amorphous InGaZnO4, Ga atom (bonded to 5 O; 3.88 Å from the defect) at interstitial H (charge -1; as H on metal; nearest metals Ga at 1.6 Å, Zn at 1.8 Å, Ga at 2.9 Å, In at 3.0 Å and Ga at 3.2 Å) / r2SCAN (remark: not checked against measurements; a learned potential made the glass; usually not the lowest form at this charge; without the cell's charged background, about 0.2 eV higher per unit of positive charge; with the core hole its sign may differ) / initial-state contribution to the Ga 1s binding energy shift from the average over Ga atoms in the defect-free film 0.06 eV / Ga 1s binding energy shift without final-state effects, relative to the same atom in the absence of the defect -0.26 eV
α-cristobalite SiO2(101) with 4.9 single silanols per nm², surface O atom (bonded to Si, and to Mg of the adsorbate; 0.3 Å below the adsorbate-free surface's top heavy atom) beside the adsorbed product of the step Mg-O-H* + Hf(NMe2)4 → Mg-O-Hf(NMe2)3* + HNMe2 (earlier: MgCp2 binds at O-H and loses Cp as CpH, then H2O replaces the grafted group's Cp with OH, releasing CpH), coverage 0.61 per nm² / HSE06 ΔSCF on r2SCAN+rVV10 geometries (remark: its lab check passed, but had no case like this; the product may have lower forms) / O 1s core-level binding energy (CLBE, from the surface's pre-adsorption vacuum level, aligned to one measured peak) 535.73 eV / O 1s binding energy shift relative to the substrate peak -2.23 eV